Computed values

Within PET-OMAD-S (machine-learned potential), hcp Mg in P6₃/mmc, #194 (-2.4% biaxial strain in the (11-20) plane, other dimensions held) is found to have a minimum optical phonon frequency ω_min at the Γ point (imaginary modes negative) of 140.7 cm-1.

Sr2RuSnO6 in P4/mmm was studied in SevenNet-l3i5 (machine-learned potential), where its minimum optical phonon frequency ω_min at the Γ point (imaginary modes negative) equals 32.81 cm-1.

ordered HgSe₀.₂Te₀.₈ in I4̄, #82 was studied in Stillinger-Weber (force field), where its minimum optical phonon frequency ω_min at the Γ point (imaginary modes negative) equals 51.48 cm-1.

Within DFT-PBEsol, ordered Mg₀.₂₅Zn₀.₇₅O in P4̄m2, #115 (+1.5% uniaxial strain along [110]) is found to have a minimum optical phonon frequency ω_min at the Γ point (imaginary modes negative) of 102.0 cm-1.

BaCdAsF in P4/nmm, #129 was studied in DFT (LDA), where its minimum optical phonon frequency ω_min at the Γ point (imaginary modes negative) equals 62.95 cm-1.

Fe₂PtPd₂Ni₃ in Pmm2, #25 was studied in EAM (force field), where its minimum optical phonon frequency ω_min at the Γ point (imaginary modes negative) equals 102.3 cm-1.

Within MACE-MPA-0 (machine-learned potential), Ce₂CoO₄ in I4/mmm, #139 is found to have a minimum optical phonon frequency ω_min at the Γ point (imaginary modes negative) of 50.84 cm-1.

Within PET-MAD-S 1.6 (machine-learned potential), In₂AlSb₂As in P3m1, #156 (+1.2% biaxial strain in the (0001) plane) is found to have a minimum optical phonon frequency ω_min at the Γ point (imaginary modes negative) of 30.06 cm-1.